First-principles data

When the recoil ejection of Cl from the surface of (100)-oriented Si slab with a 2×1 reconstruction and every dimer atom singly terminated by Cl (kick 50° from the outward normal at a random open azimuth to the Cl atom, which has 1 Cl-Si bond to the surface and is outermost, 1.18 nm² cell at 0 K, one trajectory after a recoil of 5.899 eV) is calculated with r2SCAN molecular dynamics, the spin moment inside the atomic spheres of the chlorine at 193.04 fs is 0.48 μ_B.